DFT results

Crystal & Space group & Case & Functional & Result & experimental value \\
\hline
Ba2CuHgO4 (Hg-1201) & P4/mmm, #123 & - & a test of r2SCAN's magnetic order (no splitting calculated) & mean altermagnetic spin-splitting energy calculated with the HSE06 hybrid functional 0.000 eV & - \\
FeAuF6 & R32 & - & r2SCAN+rVV10 & formation energy from the elements -1.82 eV atom⁻¹ & - \\
La2ScAlO6 & P2_1/c, #14 & - & DFT (r2SCAN) & formation energy from the elements -3.72 eV atom⁻¹ & - \\
InAlN2 & I-42d, #122 & - & DFT (r2SCAN) & mass per unit volume 5.54 g/cm^3; cohesive energy E_c 4.72 eV atom⁻¹ & - \\
ScWCu2C & I4/mmm, #139 & - & DFT (r2SCAN) & mass per unit volume 9.21 g/cm^3; energy relative to competing phases 241 meV atom⁻¹; cohesive energy E_c 5.54 eV atom⁻¹; D(E_F) 0.32 per eV per atom & - \\
Li2GaMoO4 & P2/c, #13 & - & r2SCAN+U & mass per unit volume 5.39 g/cm^3; energy relative to competing phases 29 meV atom⁻¹ & - \\
CaScCCl & P6_3mc, #186 & - & DFT (r2SCAN) & mass per unit volume 2.80 g/cm^3; cohesive energy E_c 4.90 eV atom⁻¹ & - \\
Lu4TiN5 & I4/m, #87 & - & DFT (r2SCAN) & formation energy from the elements -1.97 eV atom⁻¹ & - \\
RaLaV2O6 & P4/nmm, #129 & - & r2SCAN+U & maximum on-site magnetic moment 1.40 μB; net magnetization 0.00 T; min(E_non-FM) − E_FM -7 meV per magnetic atom & - \\
MoO (molybdenum(II) oxide) & I4/mmm, #139 & - & DFT (r2SCAN) & mass per unit volume 7.03 g/cm^3; energy relative to competing phases 300 meV atom⁻¹; cohesive energy E_c 5.52 eV atom⁻¹ & - \\
In2Te3 (indium sesquitelluride) & P6_1, #169 & - & G0W0 with spin-orbit coupling & theoretical E_gap 1.61 eV & In2Te3 (α, F-43m): band gap 1.12 eV (thermal gap, Hall effect) \\
MnHfN2 & Pna2_1, #33 & - & DFT (r2SCAN) & formation energy from the elements -1.26 eV atom⁻¹ & - \\
NaGaSn & P6_3mc, #186 & - & r2SCAN+rVV10 & modulus of rigidity 33 GPa; E 78 GPa & - \\
Ni7S16 & R-3, #148 & - & DFT (r2SCAN) & formation energy from the elements -0.38 eV atom⁻¹ & - \\
HfFe2Si2 & Pbcm & - & DFT (r2SCAN) & maximum on-site magnetic moment 2.11 μB; net magnetization 0.00 T; magnitude of the spin polarization at the Fermi level 0.00 %; min(E_non-FM) − E_FM -57 meV per magnetic atom & - \\
BaCu2Te2 & I4/mmm, #139 & (103) slab & r2SCAN+rVV10 & surface formation energy 0.37 J m⁻² & - \\